Computed values

C9H6N12S4Zn4 in R3m by HSE06 → calculated band gap 4.87 eV